Simulation summary

Calculations on Er on C's site in 4H-SiC (P63mc) (4H polytype, quasi-cubic (k) C site, charge +3, Er relaxed off the site, like an interstitial beside a vacancy, no free-carrier scattering, averaged over directions) with r²SCAN + T-matrix and Boltzmann transport (remark: this method missed its lab check on dopants that give free carriers; the defect's scattering is probably a little low; rough, as it's largely extrapolated to long waves) yield a lattice thermal conductivity at 300 K (1e21 defects/cm³) of 28.6 W/(m K).

Calculations on a Pb atom occupying an Al lattice site (Pb_Al) in sapphire (Al₂O₃) (direction-averaged, q = +1, n_def = 1e20 cm⁻³, carrier-phonon scattering not included) with HSE06 (partly with r²SCAN force constants) + T-matrix and Boltzmann transport (remark: the same calculation in r2SCAN missed its lab check on dopants that give free carriers; the defect's scattering is probably a little low; may not be converged in the phonon mesh) yield a lattice thermal conductivity at 300 K (free paths limited by boundaries to 20 nm) of 10.6 W/(m K), a lattice thermal conductivity at 300 K (free paths limited by boundaries to 100 nm) of 15.6 W/(m K) and a lattice thermal conductivity at 300 K (free paths limited by boundaries to 1000 nm) of 20.8 W/(m K).

With PBEsol (partly with r²SCAN force constants) + T-matrix and Boltzmann transport, we obtain for bismuth incorporated on the aluminum sublattice in 2H-aluminum nitride (charge state +2, free-carrier scattering neglected, defect concentration 1 × 10²⁰ cm⁻³, directionally averaged) (remark: the same calculation in r2SCAN missed its lab check on dopants that give free carriers; from a small supercell, whose images affect the defect strongly) a lattice thermal conductivity at 300 K (with only the defect's mass change) of 109 W/(m K).